{"formula": "GeSi3", "sg": "C2/m", "case": "-0.75% uniaxial strain along [100]", "xc": "GFN1-xTB (tight binding)", "computed lowest direct band-gap energy E_dir [eV]": 0.659}
{"formula": "CdMgSSe", "sg": "P3m1, #156", "case": "+1.5% uniaxial strain parallel to [1-100]", "xc": "GGA-PBE", "computed lowest direct band-gap energy E_dir [eV]": 1.156}
{"formula": "Ag2Al2SeS3", "sg": "C2, #5", "xc": "HSE06@PBE", "computed lowest direct band-gap energy E_dir [eV]": 2.858}
{"formula": "ordered Sn0.75Si0.25O2", "sg": "P2/m, #10", "case": "under 5 GPa pressure", "xc": "HSE06@PBE", "computed lowest direct band-gap energy E_dir [eV]": 3.569}